Simulation summary

With r²SCAN with a full core hole, we obtain for an O atom (neighbours Zn at 1.96 Å (which has 4 O), Zn at 2.03 Å (4 O), In at 2.19 Å (6 O), In at 2.23 Å (6 O); 2.58 Å from the defect) at an O vacancy (charge +2; the missing O was bonded to 1 Ga and 2 Zn; nearest metals Zn at 2.2 Å, Ga at 2.5 Å, Zn at 2.8 Å, Ga at 3.1 Å and Ga at 3.5 Å) in amorphous InGaZnO4 (a-InGaZnO4) (smeared by 1 eV, energy axis anchored to the peak position measured for ZnO) (remark: such values missed their lab check; a learned potential made the glass) an onset energy of the oxygen K-edge NEXAFS spectrum at the 0.25 Mb level of 531.82 eV, an O K-edge XAS intensity-weighted average energy (IWAE, 528–548 eV) of 538.51 eV, a X-ray absorption peak energy Ep (O K edge, 1st of 3 peaks) of 533.6 eV, an O K-edge absorption peak energy (2nd of 3 peaks) of 538.3 eV and an O K-edge XAS peak energy E_peak (3rd of 3) of 542.4 eV.
With r²SCAN with a full core hole, we obtain for an O atom (neighbours Zn at 1.98 Å (which has 4 O), In at 2.07 Å (4 O), Zn at 2.09 Å (4 O), Zn at 2.13 Å (4 O); 2.54 Å from the defect) at an O vacancy (charge +2; the missing O was bonded to 2 In and 2 Zn; nearest metals In at 2.5 Å, Zn at 2.6 Å, Zn at 2.6 Å, Zn at 2.6 Å and In at 2.7 Å) in amorphous multicomponent oxide with In, Ga and Zn cations in a mole ratio of 5:1:6 (smeared by 1 eV, energy axis anchored to the peak position measured for ZnO) (remark: such values missed their lab check; a learned potential made the glass) an onset energy of the oxygen K-edge NEXAFS spectrum at the 0.25 Mb level of 530.93 eV, an O K-edge XAS intensity-weighted average energy (IWAE, 528–548 eV) of 538.64 eV, a X-ray absorption peak energy Ep (O K edge, 1st of 5 peaks) of 533.3 eV, an O K-edge absorption peak energy (2nd of 5 peaks) of 534.8 eV, an O K-edge XAS peak energy E_peak (3rd of 5) of 537.4 eV and an O K-edge NEXAFS peak position (4th of 5) of 539.2 eV.